DFT results

r2SCAN gives the SiO2/Si(001) interface with a Si dangling bond backed by two Si and one O (model 3) (0.7 Å into the Si from interface 2, total charge 0, reaction: Si-H + H′2 → Si-H′ + HH′) (remark: one path at one site in one model; the same calculation in HSE06 missed its lab check) an energy of the initial state with respect to a lone neutral passivated site and a free H2 molecule of 0.73 eV and an ETS − [E(neutral passivated site) + E(H2, gas)] of 2.20 eV.

r2SCAN gives a free-standing [0001] nanowire (d = 0.97 nm) of trigonal Pd2Al3 [P-3m1, no. 164] (24 atoms per unit cell, composition Al14Pd10) a mean relative bond-length change Δd/d0 on relaxing the ideal bulk-truncated structure of -1.7 % and a max. NW cross-sectional width (nucleus to nucleus) of 8.5 angstrom.